lone molybdenum atom on a free-standing one-layer 1H-WSe₂ membrane with one missing Se atom in the top face was studied in RPBE on r2SCAN+rVV10 geometries (remark: the same calculation in r2SCAN+rVV10 missed its lab check; the top is a crossing of two electronic states), where its saddle-point energy for passing through, measured from the free-atom limit equals 0.39 eV and its energy at the top of the pass-through path measured from the adatom state on the pristine monolayer equals 0.64 eV. Within HSE06 ΔSCF on HSE06+D3(BJ) geometries, an O atom (bonded to 1 H at 0.96 Å and 1 Si at 1.61 Å with an angle of 120°; 3.3 Å into the amorphous SiO2 from the interface) in a stack of amorphous SiO₂ on single-layer MoS₂ (remark: atoms' shifts narrowly missed their lab check; one small model of the interface) is found to have an oxygen 1s binding energy minus its average over the interior of the amorphous SiO₂ layer of 0.53 eV. Within ωB97X-D3(BJ), gaseous Ru(Me-amd)2(CO)2⁻ (doublet, anion of: dicarbonylbis(N,N'-dimethylacetamidinato)ruthenium) is found to have a smallest ∠(N–Ru–N) of 56 ° and a largest angle subtended at Ru by two N atoms of 126 °. An O atom (bonded to 3 In and 1 Zn; 3.10 Å from the defect) at interstitial H (charge -1; as H on metal; nearest metals In at 1.8 Å, Ga at 2.4 Å, In at 2.6 Å, In at 3.2 Å and Zn at 3.4 Å) in amorphous InGaZnO_x (In/Ga/Zn molar ratio 2/1/1) was studied in DFT (r2SCAN) (remark: such values missed their lab check; a learned potential made the glass; usually not the lowest form at this charge; includes a lasting rearrangement of the glass), where its nuclear quadrupole coupling constant C_Q of ¹⁷O equals 2.86 MHz and its η (EFG) equals 0.75. the gas-phase reaction MoO2Br2 + Si(OH)(NH2)3 → MoO(OSi(NH2)3)(OH)Br2 (second reactant: a molecular model of a silanol on nitride; surface modeled: silicon nitride) was studied in ωB97X-D3(BJ) (remark: the new group bends back onto the metal, which a surface may not allow), where its Hirshfeld partial charge on Mo in the reaction product equals 0.87 e. SiH2(NHtBu)2 adsorbed on hydroxylated monoclinic HfO2(-111), with 2.3 terminal OH and 2.3 bridging OH per nm² (coverage 0.76 per nm², intact) was studied in r2SCAN+rVV10, where its shortest interfacial N-Hf bond, adsorbate N to substrate Hf equals 2.27 angstrom, its shortest interfacial Si-O bond, adsorbate Si to substrate O equals 1.73 angstrom, its largest Δr(Si–N) upon adsorption equals 0.265 angstrom, its largest Δr(C–N) upon adsorption equals 0.040 angstrom and its largest Δr(N–H) upon adsorption equals 0.014 angstrom. N/Cu(111) (fcc) with one N adatom per cell (89 Å² surface cell) was studied in LAK + Boltzmann transport (remark: the same calculation in r2SCAN missed its lab check), where its 1 - p (0 for a specular surface) equals 0.545, its Δρ·d per surface, thick-film limit equals 6.40 μΩ cm nm, its diffuse scattering cross-section per defect, σ_diff equals 30.3 Å² and its resistivity-thickness product increment from surface defects, per unit areal density (1 nm⁻²), referenced to the clean surface equals 3.56 μΩ cm nm. Within hybrid DFT (HSE06), In-site Ga complexed with added H near the boundary between amorphous Al₂O₃ and the (001) face of bixbyite In₂O₃ (3.7 Å into the bixbyite In2O3 from interface 1) (remark: one site in one model; not checked against measurements) is found to have a binding energy (positive if bound) relative to interstitial H 7.3 Å into the bixbyite In2O3 (Fermi level at the VBM of bixbyite In2O3) of 0.06 eV, a binding energy (positive if bound) relative to interstitial H 7.3 Å into the bixbyite In2O3 (Fermi level at mid-gap of bixbyite In2O3) of 0.06 eV and a binding energy (positive if bound) relative to interstitial H 7.3 Å into the bixbyite In2O3 (Fermi level at the CBM of bixbyite In2O3) of 0.06 eV. Within scalar-relativistic ωB97M-V, a free pair of neutral zinc and platinum atoms (lowest electronic state found, relative to the separate atoms) (remark: not checked against measurements; lacks spin-orbit coupling, which matters here) is found to have a pair potential V(r) at r = 1.6 Å of 9.582 eV, a pair potential V(r) at r = 1.8 Å of 2.257 eV, a pair potential V(r) at r = 2 Å of -0.494 eV and a pair potential V(r) at r = 2.2 Å of -1.290 eV. Sr-substituted m-phase Hf₀.₅Zr₀.₅O₂ (P21/c) with a Sr cation fraction of 6.25% and a compensating O-vacancy fraction of 3.12% (clamped to the polar phase's (111) plane at +2% biaxial strain, in its own lowest orientation, one quasi-random Hf15Zr15Sr2O62 cell) was studied in r2SCAN+rVV10, where its mass density ρ equals 7.938 g cm⁻³ and its ω_eff of the polar phonons equals 329 1/cm. Within rev-vdW-DF2//PBE0-D3(BJ), the gas-phase reaction Al(CH3CH(CH2)CH3)2(acac) → Al(CH3CH(CH2)CH3)(acac)(CH3) + CH3CHCH2 (acac: acetylacetonate) (remark: not checked against measurements) is found to have a reaction enthalpy ΔrH at T = 298 K of 74.1 kJ/mol. the dissociation of adsorbed CpH into adsorbed Cp and H on the Al-terminated Al₃Ta(110) surface was studied in harmonic transition-state theory on optB88-vdW//rev-vdW-DF2 (remark: the same calculation in rev-vdW-DF2 missed its lab check on barriers), where its log10 of the rate constant of the forward reaction in s⁻¹ at 200 °C equals 7.9, its log10 of the rate constant of the forward reaction in s⁻¹ at 300 °C equals 9.0, its log10 of the rate constant of the forward reaction in s⁻¹ at 400 °C equals 9.7 and its log10 of the reaction probability per incident gas molecule at 300 °C equals -0.6. An O atom (of a hydroxyl; neighbours Zn at 2.05 Å (which has 4 O), In at 2.37 Å (5 O), In at 2.41 Å (6 O); H at 0.970 Å; 0.97 Å from the defect) at interstitial H (charge -1; as a hydroxyl; nearest metals Zn at 2.4 Å, Zn at 2.5 Å, In at 2.6 Å, In at 2.6 Å and In at 3.1 Å) in amorphous InGaZnO_x (In/Ga/Zn molar ratio 5/1/6) was studied in LAK ΔSCF on r2SCAN geometries (remark: a learned potential made the glass; it may ionize in a larger cell; metals trap two of the electrons, and in HSE06 such forms are almost never as stable as charge +1; includes a lasting rearrangement of the glass; without the cell's charged background, about 0.2 eV higher per unit of positive charge), where its ΔBE(O 1s) relative to the O mean in the defect-free film equals 1.29 eV. Within DD-RSH-CAM, Ce on Zn's site in wurtzite ZnO [P63mc] (remark: a further charge may be stable; not checked against measurements) is found to have an upper limit of the stable charge-state range of 2 e and a lowest stable charge state of 0.00 e. An In atom (bonded to 6 O; 3.86 Å from the defect) at an O vacancy holding one H (charge +1; as H on metal; the missing O was bonded to 1 In, 1 Ga and 2 Zn; nearest metals Zn at 1.8 Å, Zn at 2.1 Å, In at 2.5 Å, Ga at 2.9 Å and Zn at 3.4 Å) in amorphous InGaZnO_x (In/Ga/Zn molar ratio 4/2/3) was studied in HSE06 on r2SCAN geometries (remark: such values missed their lab check, which had only other elements; a learned potential made the glass), where its ¹¹⁵In quadrupolar coupling constant C_Q equals -201 MHz. A Zn atom (bonded to 4 O; 3.99 Å from the defect) at an O vacancy holding one H (charge +1; as H on metal; the missing O was bonded to 1 Ga and 3 Zn; nearest metals Zn at 1.7 Å, Zn at 1.9 Å, Zn at 2.2 Å, Ga at 2.9 Å and Zn at 2.9 Å) in amorphous InGaZnO_x (In/Ga/Zn molar ratio 1/3/6) was studied in DFT (r2SCAN) (remark: not checked against measurements; a learned potential made the glass; without the cell's charged background, about 0.2 eV higher per unit of positive charge; with the core hole its sign may differ), where its initial-state contribution to the Zn 1s binding energy shift from the average over Zn atoms in the defect-free film equals 0.04 eV and its initial-state contribution to the Zn 1s binding energy shift, referenced to the same atom with no defect present equals 0.11 eV.